Calculated properties

Q: What does r²SCAN+SOC give for a tantalum-on-hafnium substitution (TaHf) (15-fold site) in Hf2Ni12P7 [P-6] (1/4 substitution)?
A: The substitutional energy is 1.59 eV.

Task: estimate the OFR2 result for a tin-on-cobalt substitution (SnCo) in L21 FeCo2Ge (1/16 substitution).
Answer: N(E) within ~0.4 eV of EF 0.854 states/eV per atom, spin polarization near the Fermi level -60.17 %, net μ_spin per cell 44.44 μB and highest spin moment of any atom 2.964 μB

Task: estimate the HSE06 result for LaCe2Fe3Ge9 [Fmm2] (remark: doubtful: the average over energy may be far from the value at the Fermi level itself, and can even change the other way).
Answer: N(E) within ~0.4 eV of EF 0.433 states/eV per atom

Q: What does LDA give for neutral interstitial cesium (Cs_i) in CsHgAlF6 [P312] (27-atom supercell, referenced to the pure elements) (remark: doubtful: it includes the strain energy of another functional's geometry)?
A: The E_form is -2.13 eV.

Q: What does r2SCAN give for a chlorine-on-oxygen substitution (Cl_O) (next to 1 V) in K2NiF4-type Sr2VO4 (1/20 substitution)?
A: The cell parameter a is 3.837 Å, the lattice parameter c is 12.94 Å, the mean distance between the dopant and the closest atom is 2.625 Å and the per-atom volume change ΔV/V0 is 4.137 %.

Q: What does HSE06 give for a (110)-oriented slab of Hf3RhCu2 (film thickness ~9 Å, {110}-oriented with respect to the parent cubic axes, Au in place of the outermost Cu)?
A: The N(E) within ~0.2 eV of EF is 0.612 states/eV per atom.

Task: estimate the r2SCAN result for a neutral nitrogen monovacancy (VN) in YInAl2N4 [I-4] (calculated in a cell of 40 atoms).
Answer: net μ_spin per cell 1 μB and highest spin moment of any atom 0.056 μB

Task: estimate the MACE-MPA-0 (machine-learned potential) result for an indium-on-tin substitution (InSn) (12-fold site) in Y2Sn3Sb [I4_1/amd] (1/12 substitution).
Answer: substitutional energy 0.46 eV

Q: What does N12 give for a (11-20)-oriented slab of KZnP (thickness ~8 Å, Cs replacing the outermost K atoms)?
A: The ionization energy is 2.76 eV.

Q: What does r²SCAN-L give for Zr3Pt [Pm-3n]?
A: The calculated band gap is 0.00 eV.

Task: estimate the PBEsol result for Sb substituting for Ge in Ba2GeAs2 [P21/c] (1 in 8).
Answer: substitutional energy 0.55 eV

Task: estimate the PBEsol result for the (100) surface plane of TaNbSn [I4mm] (thickness t = 7.0 Å).
Answer: surface energy 2.35 J m-2

Q: What does r2SCAN give for a neutral hafnium monovacancy (VHf) in HfZr2Pd [P4/mmm] (calculated in a cell of 32 atoms)?
A: The N(E) within ~0.4 eV of EF is 0.942 states/eV per atom.

Task: estimate the rMS-RPBEl result for a neutral bismuth monovacancy (VBi) in Mg2GaBiO6 [R3] (40-atom supercell, referenced to the pure elements) (remark: doubtful: it includes the strain energy of another functional's geometry).
Answer: E_form 7.92 eV

Task: estimate the mBEEF result for a barium-on-niobium substitution (BaNb) in anti-NiAs-type niobium(III) nitride (1/24 substitution) (remark: doubtful: it includes the strain energy of another functional's geometry).
Answer: substitutional energy 5.91 eV

Q: What does PBEsol give for a neutral hafnium monovacancy (VHf) in HfTaAl4 [F-43m] (48-atom supercell, referenced to the pure elements)?
A: The E_form is 2.80 eV.